{"formula": "Cu2MgIn2S5", "sg": "Cm, No. 8", "xc": "r²SCAN's bands fitted to HSE06's (with spin-orbit coupling)", "SOC-included HSE06 gap of the input bands [eV]": 1.26}